At the PBEsol level, the Pt impurity on the (111) surface of cubic Cu [Fm-3m, no. 225] (12.4 Å terraces separated by type-A steps on unreconstructed (557), with one Pt atom adsorbed in a threefold fcc terrace hollow for every 7.6 Å of step) shows a height h above the ideal (unrelaxed) terrace of 1.80 Å and a shortest Pt-Cu interatomic distance of 2.40 Å.